Calculated properties

According to PBE, hexagonal Ni4SiGe in P-6m2 (remark: doubtful: it includes the strain energy of another functional's geometry) has a formation enthalpy of -0.33 eV/atom.